Q: What does r2SCAN give for Cd replacing Al (Cd_Al) in delafossite silver aluminate (R-3m, #166) (substitution level 1/7)?
A: The lattice constant a is 2.949 Å, the lattice constant c is 18.30 Å, the mean distance from the doped site to its 6 nearest neighbours is 2.212 Å and the change in volume per atom is 4.370 %.